Simulation summary

According to r2SCAN, SrLaAgSe3 (C2/m) (+1.5% biaxial strain in the (010) plane) has an energy relative to the unstrained cell of 3.190 meV/atom and a mean in-plane stress, positive in tension of 1.242 GPa.
At the LAK level, Ag2AuSn (P3m1) (at the lattice parameters of Ag2CuSn) shows a density of states within about 0.2 eV of the Fermi level of 0.333 states/eV per atom.
At the PBEsol level, NbW5Mo (Fmm2) (+2% biaxial strain in the (010) plane) shows a density of states within about 0.2 eV of the Fermi level of 0.456 states/eV per atom, an energy relative to the unstrained cell of 19.27 meV/atom and a mean in-plane stress, positive in tension of 9.217 GPa.
At the PBEsol level, In2O3 (Cmc2_1) (biaxially strained by +1.5% in the (001) plane) (remark: doubtful) shows a hole mass (harmonic mean over directions) of 2.587 m_e.
According to HSE06+D3, C14H4Br10 (P-1) (P = 3 GPa) has a mean electron mass of 0.61 electron masses.
At the PET-OMAD-S (machine-learned potential) level, Ca2MgTe3 (Immm) shows an energy of formation of -1.37 eV per atom.
At the r2SCAN+D3(BJ) level, Sc2GeAt2 (R-3m) shows a volume of 29.7 Å³ per atom.
At the r2SCAN+rVV10 level, Ta2MnPd9 (I4/mmm) (+2.4% [100] uniaxial strain) (remark: not the ground state) shows a net moment of 0.42 μB per atom.